## AsAuHfSi (space group P4/nmm)
r²SCAN results
density of states within about 0.2 eV of the Fermi level: 0.177 states/eV per atom

## Cd3PbS3Se (space group P4/mmm), on the lattice of Cd3HgS3Se
vdW-DF2 results
density of states within about 0.2 eV of the Fermi level: 0.139 states/eV per atom

## W2GeSn3 (space group Cm), +4.5% shear strain between [010] and [001]
revTPSS results
density of states within about 0.2 eV of the Fermi level: 0.275 states/eV per atom

## Au2In2Sb (space group P-3m1), -2% biaxial strain in the (0001) plane
GGA-PBEsol results
remark: doubtful
density of states within about 0.2 eV of the Fermi level: 0.364 states/eV per atom
energy relative to the unstrained cell: 1.677 meV/atom

## CrIr6Zr (space group P4/mmm), on the lattice of VCrIr6
r²SCAN results
density of states within about 0.2 eV of the Fermi level: 0.628 states/eV per atom
spin polarisation near the Fermi level: 24.72 %
largest spin moment on one atom: 2.021 μB

## Co5NbNiTa (space group P4/mmm)
LDA results
density of states within about 0.2 eV of the Fermi level: 0.973 states/eV per atom

## PtRu2Zr3 (space group P4/mmm)
LDA results
remark: doubtful
density of states within about 0.2 eV of the Fermi level: 0.658 states/eV per atom

## Ag3La4Ru (space group Pmm2)
GGA-PBEsol results
density of states within about 0.2 eV of the Fermi level: 0.836 states/eV per atom
shear modulus (Hill average): 14.79 GPa
Young's modulus (Hill average): 40.92 GPa
Poisson's ratio (Hill average): 0.383
longitudinal speed of sound in a polycrystal: 3.168 km/s
transverse speed of sound in a polycrystal: 1.379 km/s

## Ga2LaPd (space group Cmcm)
BEEF-vdW results
density of states within about 0.2 eV of the Fermi level: 0.740 states/eV per atom

## Ta2Zn3Al3 (space group Pmmm), on the lattice of Hf2Zn3Al3
MS-B86bl results
density of states within about 0.2 eV of the Fermi level: 0.361 states/eV per atom

## Ti3MoIr4 (space group R-3m), on the lattice of Ti3MoCo4
GGA-PBEsol results
density of states within about 0.2 eV of the Fermi level: 0.679 states/eV per atom

## CoGe2MnY (space group I-4m2)
r²SCAN results
density of states within about 0.2 eV of the Fermi level: 0.559 states/eV per atom
spin polarisation near the Fermi level: 63.63 %
largest spin moment on one atom: 3.115 μB